Simulation summary

LaRu$_{12}$ [I4/mmm] | PBEsol | theoretical band gap 0.00 eV
Ba$_2$Al$_2$P$_2$O [I4/mmm], with the lattice vectors of Ba$_2$Sc$_2$P$_2$O | HSE06 | theoretical band gap 0.00 eV
Cs$_2$BaPb$_2$Te$_4$ [C2/m], shear strain of +1.2% between the [001] and [010] directions | HSE06 | theoretical band gap 1.39 eV
Ti$_6$CrSb$_2$ [Amm2], under uniaxial strain of +1% in the [001] direction | PBEsol | theoretical band gap 0.00 eV
Y$_2$InAlN$_4$ [C2/m] | r²SCAN | theoretical band gap 2.00 eV
La$_2$Rh$_4$PdAs$_3$ [P$\bar{4}$m2] | PBEsol | theoretical band gap 0.00 eV
C$_8$H$_5$IN$_4$ [P$\bar{1}$], external pressure of 3 GPa | LDA | theoretical band gap 2.10 eV
C$_4$H$_{12}$Br$_6$O$_4$Ta$_2$ [P$\bar{1}$] | HSE06+D3(BJ) | theoretical band gap 3.61 eV
SrAg$_2$GeS$_4$ [Pmn2$_1$], +1.5% isotropic strain within the (100) plane | HSE06 | theoretical band gap 2.51 eV; vs measured: unstrained SrAg2GeS4 (tetragonal): band gap = 1.73 eV
CsCuGeF6 [P312] | PBE0 | theoretical band gap 3.92 eV
Ag$_3$VSSe$_3$ [R3m] | optB88-vdW | theoretical band gap 0.60 eV
NbMo2Pt2Al4 [C222], at 4 GPa | PBEsol | theoretical band gap 0.00 eV